In experiments on MoTe2 (P21/m), the density is 7.67 g/cm³ (β, monoclinic). Within vdW-DF3-opt2, beta-molybdenum ditelluride is found to have a density of 7.66 g/cm³, an energy above competing phases of 13 meV/atom and a states at Fermi level of 0.32 per eV per atom.

rhombohedral GaAlO3 (space group R32, No. 155) was studied in r2SCAN, where its density equals 5.30 g/cm³, its energy above competing phases equals 20 meV/atom and its cohesive energy equals 5.67 eV/atom.

Within r2SCAN, monoclinic NbMo4 (space group C2/m, No. 12) is found to have a density of 9.87 g/cm³, an energy above competing phases of 14 meV/atom, a cohesive energy of 5.85 eV/atom and a states at Fermi level of 0.49 per eV per atom.

Sc2OsZn (space group Fm-3m) was studied in r2SCAN, where its density equals 8.35 g/cm³, its energy above competing phases equals 24 meV/atom, its cohesive energy equals 4.86 eV/atom and its states at Fermi level equals 0.45 per eV per atom.

orthorhombic NaGdTi2O6 (space group Pmn21, No. 31) was studied in r2SCAN, where its density equals 5.55 g/cm³, its energy above competing phases equals 26 meV/atom and its cohesive energy equals 6.44 eV/atom.

monoclinic NdRe2Ge2 (space group C2/m, No. 12) was studied in r2SCAN, where its density equals 11.56 g/cm³, its energy above competing phases equals -3 meV/atom and its states at Fermi level equals 0.33 per eV per atom.

tetragonal HfTiN (space group I41md, No. 109) was studied in r2SCAN, where its density equals 9.38 g/cm³, its energy above competing phases equals 77 meV/atom, its cohesive energy equals 6.61 eV/atom and its states at Fermi level equals 0.45 per eV per atom.

Within r2SCAN+rVV10, rhombohedral Rb3Au3As2 (space group R-3m, No. 166) is found to have a density of 7.09 g/cm³, an energy above competing phases of -66 meV/atom and a cohesive energy of 3.05 eV/atom.